Simulation summary

Crystal & System & Method & Remark & Result \\
\hline
S_O near the a-HfO₂/monolayer MoS₂ interface & 1.4 Å into the amorphous HfO2 from interface 2, at a site bonded to 3 Hf & HSE06+D3(BJ) & one site in one model; a metastable level; a nearby site is lower; a lower state of another sort isn't counted; includes a wider rearrangement of the stack; this method missed its lab check & transition level above valence band of monolayer MoS2 (+3/+2) 0.30 eV; transition level below conduction band of monolayer MoS2 (+3/+2) 1.82 eV; transition level above valence band of amorphous HfO2 (+3/+2) 1.20 eV; transition level below conduction band of amorphous HfO2 (+3/+2) 4.35 eV \\
H interstitial near the amorphous SiO₂/monolayer MoS₂ interface & 0.4 Å into the monolayer MoS2 from interface 1, bonded to 1 O at charge +1, bonded to 1 S at charge -1 & HSE06+D3(BJ) & one site in one model; this method missed its lab check & transition level above valence band of monolayer MoS2 (0/-1) 1.88 eV; transition level below conduction band of monolayer MoS2 (0/-1) 0.24 eV; transition level above valence band of amorphous SiO2 (0/-1) 4.58 eV; transition level below conduction band of amorphous SiO2 (0/-1) 2.89 eV \\
Mo_Al near the a-Al₂O₃/monolayer MoS₂ interface & 5.0 Å into the amorphous Al2O3 from interface 1, at a site bonded to 4 O & HSE06+D3(BJ) & one site in one model; includes a wider rearrangement of the stack; not converged with the cell's size; this method missed its lab check & transition level above valence band of monolayer MoS2 (+2/+1) 1.19 eV; transition level below conduction band of monolayer MoS2 (+2/+1) 0.93 eV; transition level above valence band of amorphous Al2O3 (+2/+1) 1.95 eV; transition level below conduction band of amorphous Al2O3 (+2/+1) 3.48 eV \\